DFT results

single layer of NbOI2-type NbOI2, at +4% biaxial strain, uniform polarization reversal at fixed lattice, s is the path length over all atoms by r2SCAN+rVV10 (remark: not checked against measurements) -> ΔE(s = 0.06 Å) 8.0 meV per 8-atom cell, ΔE(s = 0.16 Å) 97.4 meV per 8-atom cell, ΔE(s = 0.25 Å) 170.8 meV per 8-atom cell, ΔE(s = 0.38 Å) 51.6 meV per 8-atom cell, ΔE(s = 0.48 Å) 16.9 meV per 8-atom cell